Simulation summary

r2SCAN+rVV10 shifted to the HSE06 gap run on monoclinic C8H5ClN2O2 (space group No. 14) finished: RI (long-wavelength limit) = 1.89, ε_inf = 3.58, refractive index n (λ = 589 nm) = 1.99, optical anisotropy Δn in the long-wavelength limit = 0.509, birefringence at a wavelength of 589 nm = 0.612, V_d = 10
r2SCAN shifted to the HSE06 gap run on Ca2MgH6 (space group P-3m1) finished: RI (long-wavelength limit) = 2.09, ε_inf = 4.37, refractive index n (λ = 589 nm) = 2.18, optical anisotropy Δn in the long-wavelength limit = 0.028, birefringence at a wavelength of 589 nm = 0.035, V_d = 16
r2SCAN+U+rVV10 shifted to the HSE06 gap run on C3H3MnNaO6 (space group P213) finished: RI (long-wavelength limit) = 1.49, ε_inf = 2.22, refractive index n (λ = 589 nm) = 1.50, V_d = 49, threshold energy for direct absorption of 1 per micrometer = 5.22 eV, calculated onset energy in excess of the band gap E_g = 0.18 eV
r2SCAN+U shifted to the HSE06 gap run on Rb2WF6 (space group P-3m1) finished: RI (long-wavelength limit) = 1.55, ε_inf = 2.41, refractive index n (λ = 589 nm) = 1.57, optical anisotropy Δn in the long-wavelength limit = 0.025, birefringence at a wavelength of 589 nm = 0.036, threshold energy for direct absorption of 1 per micrometer = 5.99 eV
r2SCAN+rVV10 shifted to the HSE06 gap run on monoclinic AcLaNa2Se4 (space group No. 10) finished: RI (long-wavelength limit) = 2.32, ε_inf = 5.38, refractive index n (λ = 589 nm) = 2.47, optical anisotropy Δn in the long-wavelength limit = 0.113, birefringence at a wavelength of 589 nm = 0.139, V_d = 11
r2SCAN+U shifted to the HSE06 gap run on orthorhombic CsVO5P (space group No. 19) finished: RI (long-wavelength limit) = 1.65, ε_inf = 2.72, refractive index n (λ = 589 nm) = 1.67, optical anisotropy Δn in the long-wavelength limit = 0.061, birefringence at a wavelength of 589 nm = 0.065, V_d = 49
r2SCAN shifted to the HSE06 gap run on monoclinic RuMg2Li3O6 (space group No. 12) finished: RI (long-wavelength limit) = 2.11, ε_inf = 4.45, refractive index n (λ = 589 nm) = 2.23, optical anisotropy Δn in the long-wavelength limit = 0.109, birefringence at a wavelength of 589 nm = 0.149, V_d = 10
r2SCAN+rVV10 shifted to the HSE06 gap run on triclinic C20H25NO5 (space group No. 1) finished: RI (long-wavelength limit) = 1.68, ε_inf = 2.82, refractive index n (λ = 589 nm) = 1.71, optical anisotropy Δn in the long-wavelength limit = 0.149, birefringence at a wavelength of 589 nm = 0.170, V_d = 35
r2SCAN shifted to the HSE06 gap run on tetragonal Pb3CaCl4F4 (space group No. 99) finished: RI (long-wavelength limit) = 1.99, ε_inf = 3.96, refractive index n (λ = 589 nm) = 2.04, optical anisotropy Δn in the long-wavelength limit = 0.081, birefringence at a wavelength of 589 nm = 0.091, V_d = 29
r2SCAN shifted to the HSE06 gap run on orthorhombic IrPSe (space group No. 31) finished: RI (long-wavelength limit) = 3.63, ε_inf = 13.2, refractive index n (λ = 589 nm) = 4.21, optical anisotropy Δn in the long-wavelength limit = 0.151, birefringence at a wavelength of 589 nm = 0.376, threshold energy for direct absorption of 1 per micrometer = 2.22 eV
r2SCAN shifted to the HSE06 gap run on rhombohedral MgCN2 (space group No. 166) finished: RI (long-wavelength limit) = 1.87, ε_inf = 3.49, refractive index n (λ = 589 nm) = 1.90, optical anisotropy Δn in the long-wavelength limit = 0.689, birefringence at a wavelength of 589 nm = 0.740, V_d = 38
r2SCAN+rVV10 shifted to the HSE06 gap run on KSrBi (space group Pnma) finished: RI (long-wavelength limit) = 2.72, ε_inf = 7.42, refractive index n (λ = 589 nm) = 3.39, optical anisotropy Δn in the long-wavelength limit = 0.067, birefringence at a wavelength of 589 nm = 0.092, threshold energy for direct absorption of 1 per micrometer = 1.43 eV
r2SCAN+U shifted to the HSE06 gap run on rhombohedral VNiRbO4 (space group No. 148) finished: RI (long-wavelength limit) = 1.90, ε_inf = 3.61, refractive index n (λ = 589 nm) = 1.95, optical anisotropy Δn in the long-wavelength limit = 0.008, birefringence at a wavelength of 589 nm = 0.003, V_d = 23
r2SCAN+rVV10 shifted to the HSE06 gap run on monoclinic IrTaSe4 (space group No. 8) finished: RI (long-wavelength limit) = 3.59, ε_inf = 12.9, refractive index n (λ = 589 nm) = 3.69, optical anisotropy Δn in the long-wavelength limit = 0.922, birefringence at a wavelength of 589 nm = 0.872, threshold energy for direct absorption of 1 per micrometer = 1.06 eV
r2SCAN shifted to the HSE06 gap+SOC run on Pb4As2S6ICl (space group Pmn21) finished: RI (long-wavelength limit) = 2.89, ε_inf = 8.37, refractive index n (λ = 589 nm) = 3.31, optical anisotropy Δn in the long-wavelength limit = 0.145, birefringence at a wavelength of 589 nm = 0.281, threshold energy for direct absorption of 1 per micrometer = 2.25 eV
r2SCAN+U shifted to the HSE06 gap run on CoRuF6 (space group P1) finished: RI (long-wavelength limit) = 1.75, ε_inf = 3.06, refractive index n (λ = 589 nm) = 1.80, optical anisotropy Δn in the long-wavelength limit = 0.066, birefringence at a wavelength of 589 nm = 0.079, threshold energy for direct absorption of 1 per micrometer = 2.53 eV
r2SCAN+rVV10 shifted to the HSE06 gap run on monoclinic C14H12F2MnO6 (space group No. 14) finished: RI (long-wavelength limit) = 1.72, ε_inf = 2.94, refractive index n (λ = 589 nm) = 1.75, optical anisotropy Δn in the long-wavelength limit = 0.338, birefringence at a wavelength of 589 nm = 0.373, V_d = 25
r2SCAN+U+rVV10 shifted to the HSE06 gap run on monoclinic NiSe2O5 (space group No. 15) finished: RI (long-wavelength limit) = 2.02, ε_inf = 4.09, refractive index n (λ = 589 nm) = 2.08, optical anisotropy Δn in the long-wavelength limit = 0.077, birefringence at a wavelength of 589 nm = 0.085, V_d = 25
r2SCAN shifted to the HSE06 gap+SOC run on CsRbCa2Bi2 (space group P4mm) finished: RI (long-wavelength limit) = 2.65, ε_inf = 7.05, refractive index n (λ = 589 nm) = 3.41, optical anisotropy Δn in the long-wavelength limit = 0.025, birefringence at a wavelength of 589 nm = 0.076, threshold energy for direct absorption of 1 per micrometer = 1.41 eV
r2SCAN+U shifted to the HSE06 gap run on KMo(SO4)2 (space group P-3) finished: RI (long-wavelength limit) = 1.69, ε_inf = 2.84, refractive index n (λ = 589 nm) = 1.71, optical anisotropy Δn in the long-wavelength limit = 0.017, birefringence at a wavelength of 589 nm = 0.018, V_d = 47
r2SCAN+rVV10 shifted to the HSE06 gap run on monoclinic BiNaRb2Cl6 (space group No. 14) finished: RI (long-wavelength limit) = 1.79, ε_inf = 3.20, refractive index n (λ = 589 nm) = 1.84, optical anisotropy Δn in the long-wavelength limit = 0.006, birefringence at a wavelength of 589 nm = 0.007, V_d = 25
r2SCAN shifted to the HSE06 gap run on monoclinic UBeBaS4 (space group No. 11) finished: RI (long-wavelength limit) = 2.44, ε_inf = 5.97, refractive index n (λ = 589 nm) = 2.75, optical anisotropy Δn in the long-wavelength limit = 0.083, birefringence at a wavelength of 589 nm = 0.313, threshold energy for direct absorption of 1 per micrometer = 2.03 eV
r2SCAN+rVV10 shifted to the HSE06 gap run on trigonal Mg2PbCl6 (space group No. 162) finished: RI (long-wavelength limit) = 1.85, ε_inf = 3.44, refractive index n (λ = 589 nm) = 1.90, optical anisotropy Δn in the long-wavelength limit = 0.004, birefringence at a wavelength of 589 nm = 0.005, V_d = 29
r2SCAN shifted to the HSE06 gap run on rhombohedral Zr4AcLa3O14 (space group No. 166) finished: RI (long-wavelength limit) = 2.03, ε_inf = 4.11, refractive index n (λ = 589 nm) = 2.06, optical anisotropy Δn in the long-wavelength limit = 0.005, birefringence at a wavelength of 589 nm = 0.006, V_d = 40
r2SCAN+U shifted to the HSE06 gap run on monoclinic MnZnF4 (space group No. 15) finished: RI (long-wavelength limit) = 1.53, ε_inf = 2.35, refractive index n (λ = 589 nm) = 1.55, optical anisotropy Δn in the long-wavelength limit = 0.014, birefringence at a wavelength of 589 nm = 0.014, V_d = 72
r2SCAN shifted to the HSE06 gap run on trigonal CrHgIO6 (space group No. 149) finished: RI (long-wavelength limit) = 2.15, ε_inf = 4.64, refractive index n (λ = 589 nm) = 2.27, optical anisotropy Δn in the long-wavelength limit = 0.139, birefringence at a wavelength of 589 nm = 0.203, threshold energy for direct absorption of 1 per micrometer = 2.41 eV
r2SCAN shifted to the HSE06 gap run on tetragonal PdK2Cl4F2 (space group No. 139) finished: RI (long-wavelength limit) = 1.88, ε_inf = 3.55, refractive index n (λ = 589 nm) = 1.99, optical anisotropy Δn in the long-wavelength limit = 0.265, birefringence at a wavelength of 589 nm = 0.357, threshold energy for direct absorption of 1 per micrometer = 3.21 eV
r2SCAN+U+rVV10 shifted to the HSE06 gap run on triclinic SnFe2CsBr8 (space group No. 1) finished: RI (long-wavelength limit) = 2.04, ε_inf = 4.18, refractive index n (λ = 589 nm) = 2.24, optical anisotropy Δn in the long-wavelength limit = 0.011, birefringence at a wavelength of 589 nm = 0.226, threshold energy for direct absorption of 1 per micrometer = 1.93 eV
r2SCAN shifted to the HSE06 gap run on monoclinic Sn3Zn2O8 (space group No. 12) finished: RI (long-wavelength limit) = 1.92, ε_inf = 3.69, refractive index n (λ = 589 nm) = 1.96, optical anisotropy Δn in the long-wavelength limit = 0.076, birefringence at a wavelength of 589 nm = 0.071, V_d = 26
r2SCAN shifted to the HSE06 gap+SOC run on tetragonal CaFr2I2Cl2 (space group No. 139) finished: RI (long-wavelength limit) = 1.76, ε_inf = 3.09, refractive index n (λ = 589 nm) = 1.79, optical anisotropy Δn in the long-wavelength limit = 0.026, birefringence at a wavelength of 589 nm = 0.031, V_d = 29
r2SCAN+rVV10 shifted to the HSE06 gap run on monoclinic PdNaCl4 (space group No. 14) finished: RI (long-wavelength limit) = 2.20, ε_inf = 4.85, refractive index n (λ = 589 nm) = 3.35, optical anisotropy Δn in the long-wavelength limit = 0.253, birefringence at a wavelength of 589 nm = 2.217, threshold energy for direct absorption of 1 per micrometer = 2.02 eV
r2SCAN shifted to the HSE06 gap run on trigonal PbRhCsH6 (space group No. 156) finished: RI (long-wavelength limit) = 2.18, ε_inf = 4.74, refractive index n (λ = 589 nm) = 2.31, optical anisotropy Δn in the long-wavelength limit = 0.279, birefringence at a wavelength of 589 nm = 0.367, V_d = 10